Computed values

| Crystal | Symmetry | Functional | Result |
|---|---|---|---|
| cubic Fe1 Mn1 Pd1 Si1 | F-43m, #216 | MS2 | density of states within about 0.4 eV of the Fermi level 0.370 states/eV per atom; spin polarisation near the Fermi level 71.44 %; largest spin moment on one atom 3.361 μB |
| tetragonal O2 S1 W1 | P4/mmm, #123 | GGA-PBEsol | volume 17.0 Å³ per atom |